ScZr4N5 [No. 71], (103)-oriented surface / DFT (r2SCAN) / vacuum work function: 2.18 eV